DFT results

HSE06 run on an O vacancy with added 2 F near the interface of amorphous Al2O3 on β-Ga2O3(-201), 1.1 Å into the amorphous Al2O3 from interface 1 (remark: one site in one model; a lower structure may be missing; not checked against measurements) finished: binding energy (positive if bound) relative to 2 separate atoms of interstitial F 5.2 Å into the amorphous Al2O3 (Fermi level at the VBM of β-Ga2O3) = 4.81 eV